cubic GaP: calculated and measured properties

C12: calculated: DFT (PBEsol) 60.04 GPa; PBE0 61.3 GPa; vdW-DF3-opt2 55.2 GPa; r2SCAN meta-GGA 63.77 GPa; rSCAN 65.45 GPa; PBEsol+D3 67.32 GPa; DFT (PBE) 52.35 GPa; WC 59.27 GPa; vdW-DF-cx 58.3 GPa; r2SCAN+rVV10 63 GPa; revTPSS 57.7 GPa; HSE06 hybrid DFT 60.2 GPa; PBE+D4 61.17 GPa; DFT-LDA 63.55 GPa | experiment: 65.2 GPa (zinc blende)
Pressure slope of the gap: calculated: r2SCAN meta-GGA -18.9 meV/GPa | experiment: -14 meV/GPa; -11.1 meV/GPa (zincblende, 300 K); -11 meV/GPa (indirect gap, Gamma-X)
LO phonon: calculated: r2SCAN0 412 cm⁻¹; r2SCANh 403 cm⁻¹; PBE+D3 392 cm⁻¹; r2SCAN meta-GGA 397 cm⁻¹; DFT (PBEsol) 389 cm⁻¹; BLYP 362 cm⁻¹; r2SCAN+D3 402 cm⁻¹; DFT-LDA 395 cm⁻¹; HSE06 hybrid DFT 402 cm⁻¹; B3LYP 390 cm⁻¹; revPBE 375 cm⁻¹; r2SCAN+rVV10 400 cm⁻¹; DFT (PBE) 379 cm⁻¹; PBE0 405 cm⁻¹ | experiment: 402 cm⁻¹ (zincblende, 298 K)
C11: calculated: PBE0 143 GPa; DFT-LDA 142.8 GPa; r2SCAN+rVV10 144 GPa; revTPSS 129 GPa; PET-MAD-S 1.6 (machine-learned potential) 122.8 GPa; PET-OMAD-S (machine-learned potential) 119 GPa; PBEsol+D3 135.8 GPa; HSE06 hybrid DFT 141 GPa; vdW-DF-cx 131 GPa; r2SCAN meta-GGA 143 GPa; PBE+rVV10L 127.3 GPa; PBE+D4 135.5 GPa; DFT (PBE) 125 GPa; PET-OMat-S+D3(BJ) (machine-learned potential) 129 GPa | experiment: 140.5 GPa (zinc blende, 300 K); 141 GPa; 143.9 GPa (zinc blende); 141.2 GPa (cubic ZnS structure)